Task: estimate the r²SCAN result for Li4SiB2 (P-6m2, No. 187).
Answer: mass per unit volume 1.32 g/cm³, formation energy with respect to competing phases 171 meV atom⁻¹, crystal binding energy relative to isolated atoms 3.44 eV/atom and total DOS at the Fermi energy 0.22 per eV per atom

Q: What does r²SCAN give for Ti2InP (P-6m2, No. 187)?
A: The magnetization M is 0.0 μB/atom.

Task: estimate the r²SCAN result for Mo3O6F2 (P2/m) (wavelength: 555, thickness: 200).
Answer: a* (+ red, − green) 26, b* value -3, CIE 1976 a,b chroma 27, flat-surface solar absorptance 60 %, visible light transmittance of a film 200 nm thick 23 % and spectral width of the hyperbolic region 1.28 eV

Task: estimate the rev-vdW-DF2 result for SnGeSeS (Pmn21, No. 31).
Answer: magnetization M 0.0 μB/atom

Task: estimate the r2SCAN+rVV10 result for praseodymium oxytelluride (Pr2O2Te) (I4/mmm, No. 139) (temperature: 300).
Answer: r2SCAN Boltzmann-transport lattice thermal conductivity κl along the best-conducting direction at room temperature 11.39 W/m·K, directionally averaged lattice thermal conductivity κl at room temperature for a monoisotopic composition (Peierls–Boltzmann equation, r2SCAN) 9.22 W/m·K, four-phonon contribution to the total scattering rate of heat-carrying phonons at room temperature (BTE, r2SCAN) 13.0 %, phonon mean-free-path at a normalised accumulated thermal conductivity of 0.5 at room temperature (Peierls–Boltzmann equation, r²SCAN) 22.9 nm, r2SCAN-BTE κl ∥ a at room temperature 11.39 W/m·K and b-axis lattice thermal conductivity at room temperature from the Boltzmann transport equation with r2SCAN 11.39 W/m·K

Q: What does an NMR calculation (GIPAW in r2SCAN-L) give for barium hexafluoronickelate(IV) (BaNiF6) (R-3m, No. 166) (element: F)?
A: The Herzfeld–Berger span Ω of the ¹⁹F CSA tensor is 33 ppm.

Task: estimate the r2SCANh result for perovskite cadmium metatitanate (Pnma, No. 62).
Answer: formation enthalpy -2.5 eV/atom
Experimentally, CdTiO3 (α) has a formation enthalpy of -294.42 kcal/mol (298 K).

Q: What does r²SCAN give for W3Si2O13 (R-3, No. 148)?
A: The magnetization M is 0.0 μB/atom.

Task: estimate the r²SCAN result for Cu4Sn3 (R-3m).
Answer: mean atomic volume 19 Å3/atom

Task: estimate the HSE06, on the structure from r2SCAN+U, of the electrons alone, at long wavelengths result for Cu3Be2B6O14 (P-43m).
Answer: RI 1.882 and linear birefringence 0.000

Task: estimate the r2SCAN+rVV10 result for NH4In8(PH4)I10 (P-4, No. 81).
Answer: magnetization M 0.0 μB/atom

Q: What does r²SCAN give for Nowotny phase Mo5Si3C?
A: The magnetization M is 0.0 μB/atom.

Task: estimate the r2SCAN, of the electrons alone, at long wavelengths result for Ba2InPaS6 (P21/c, No. 14).
Answer: linear birefringence 0.019 and RI 2.526

Task: estimate the r2SCAN+U result for AlWO4 (C2/m, No. 12) (temperature: 300).
Answer: largest principal value of the r2SCAN+U BTE lattice thermal conductivity tensor at room temperature 44.53 W/m·K, average lattice thermal conductivity of the isotopically pure crystal at room temperature (BTE, r2SCAN+U) 33.10 W/m·K, four-phonon contribution to the total scattering rate of heat-carrying phonons at room temperature (BTE, r2SCAN+U) 2.0 %, phonon mean free path at 50% cumulative lattice thermal conductivity at room temperature (BTE, r2SCAN+U) 73.0 nm, κph,a (300 K, r2SCAN+U BTE) 25.69 W/m·K and κ_lat,b (300 K, BTE, r²SCAN+U) 44.53 W/m·K

Q: What does r2SCAN+rVV10 give for PS2 (P-3m1, No. 164)?
A: The formation enthalpy is 0.0 eV/atom.

Task: estimate the time-dependent r2SCAN result for Mg2Si (Fm-3m).
Answer: energy of the dominant peak in the electron energy-loss spectrum from time-dependent DFT 13.2 eV

Q: What does r²SCAN give for Cu3CoAl2O6 (C2/m, No. 12)?
A: The formation enthalpy is -1.9 eV/atom.

Task: estimate the HSE result for ZnBe2Te3 (P63mc, No. 186).
Answer: HSE06 conduction-band complexity factor 13.7, effective mass m* of electrons along the axis of smallest mass from the HSE06 hybrid functional 0.37 mₑ, HSE06 conduction-band effective mass in the heavy-mass direction 1.09 mₑ, minimum vertical separation between the two lowest conduction bands near the CBM (HSE06) 0.00 eV, assured Fermi surface complexity factor for electrons from HSE06 13.7 and assured HSE06 electron DOS effective mass 2.69 mₑ

Task: estimate the r2SCAN+rVV10 result for Na6LiSc14As7S14 (R3, No. 146).
Answer: formation enthalpy -1.8 eV/atom

Q: What does r²SCAN give for Li5SiSb4(120) surface (P4/m, No. 83)?
A: The surface formation energy is 0.3 J/m^2.

Q: What does r2SCAN+rVV10 give for Bi2Hg4TaO2F8 (Pc, No. 7)?
A: The formation enthalpy is -2.1 eV/atom.

Task: estimate the r²SCAN result for Cs2PbGe (Ibca, No. 73).
Answer: mass per unit volume 5.15 g/cm³ and crystal binding energy relative to isolated atoms 2.34 eV/atom

Task: estimate the r2SCAN+rVV10 result for Cs2MgHgCdTe4 (I222).
Answer: rigidity modulus 11 GPa and Young's modulus 27 GPa

Q: What does r²SCAN give for VMn2Co3Ge3(110) surface (Pnma, No. 62)?
A: The work function Φ is 4.3 eV.

Task: estimate the r²SCAN result for Ta2MoC3 (P63/mmc, No. 194).
Answer: mean atomic volume 11 Å3/atom

Task: estimate the r2SCAN+rVV10, harmonic result for TmScRh2Te2 (P-4m2) (element: Te).
Answer: softest optical mode frequency at the Γ point (r2SCAN, negative for an unstable mode) 107 cm-1, ω_max(Γ) (r2SCAN, no LO-TO splitting) 236 cm-1, lowest phonon frequency at cell-doubling wave vectors from r2SCAN (negative values denote imaginary modes) 55 cm-1, r2SCAN imaginary soft-mode frequency (most negative value, 0 if none) 0 cm-1, highest lattice vibrational frequency from the r2SCAN meta-GGA 248 cm-1 and mean vibrational frequency from the r²SCAN functional 148 cm-1

Task: estimate the r²SCAN result for ReOsAl (I4mm).
Answer: rigidity modulus 151 GPa and Young's modulus 383 GPa

Task: estimate the Boltzmann equation in the hybrid HSE06 result for LiMgCr(PO4)2 (Cm, No. 8) (temperature: 300).
Answer: average phonon broadening relative to mode frequency at room temperature from the BTE with the HSE06 hybrid functional 2.32 % and off-diagonal fraction κOD/κL at room temperature from phonon Boltzmann transport at the HSE06 level 5.61 %

Q: What does r2SCAN+U give for Pr2CoTiO6 (P21/c)?
A: The formation enthalpy is -3.2 eV/atom.

Task: estimate the r²SCAN result for LiScNiSi(331) surface (F-43m, No. 216) (no spin) (remark: may be polar).
Answer: surface formation energy 1.5 J/m^2

Q: What does r²SCAN give for silver metagermanate (Ag2GeO3) (P-1, No. 2)?
A: The mean atomic volume is 14 Å3/atom.

Task: estimate the r²SCAN result for BaAu2SnTe4 (I222).
Answer: high-frequency dielectric constant ε∞ (r2SCAN) 8.83